{"formula": "the reaction Ru(CH2CHCH2)2(cod)* → Ru(CH2CHCH2)(CH2CHCH)(cod)* + H* on Ru(0001) precovered with 7.5 NH per nm²", "case": "1.59 nm² cell, cod: 1,5-cyclooctadiene", "xc": "harmonic transition-state theory on optB88-vdW//rev-vdW-DF2", "remark": "the same calculation in rev-vdW-DF2 missed its lab check on clean surfaces' barriers; the layer has a lower arrangement that the search missed; any barrier to entering the layer is left out; may be too fast, as any rise to the separated fragments isn't counted", "decadic logarithm of the reactive sticking coefficient at 300 °C in the absence of blocking by the layer": 0.0}
{"formula": "elementary step CH3CH(CH3)OH* → CH3CH(CH2)OH* + H* on Cl-covered Rh(111) with 6.0 preadsorbed Cl atoms per nm²", "case": "1.01 nm² of surface per periodic cell", "xc": "harmonic transition-state theory on optB88-vdW//rev-vdW-DF2", "remark": "the same calculation in rev-vdW-DF2 missed its lab check on clean surfaces' barriers; any barrier to entering the layer is left out; may be too fast, as any rise to the separated fragments isn't counted", "decadic logarithm of the reactive sticking coefficient at 300 °C in the absence of blocking by the layer": -3.7}
{"formula": "elementary step HCHO* → HCO* + H* on EtCp-covered Mo(110) (2.3 EtCp nm⁻²)", "case": "1.75 nm² of surface per periodic cell", "xc": "harmonic transition-state theory on RPBE//rev-vdW-DF2", "remark": "any barrier to entering the layer is left out", "decadic logarithm of the reactive sticking coefficient at 300 °C in the absence of blocking by the layer": 0.0}
{"formula": "Ir(acac)(CO)2_ad → Ir(CH3C(O)CC(CH3)O)(CO)2_ad + H_ad on iridium (211) bearing 7.7 preadsorbed O per nm²", "case": "1.82 nm² cell, acac: acetylacetonate", "xc": "harmonic transition-state theory on rev-vdW-DF2", "remark": "this method missed its lab check on clean surfaces' barriers; may be too fast, as any rise to the separated fragments isn't counted", "decadic logarithm of the reactive sticking coefficient at 300 °C in the absence of blocking by the layer": -3.2}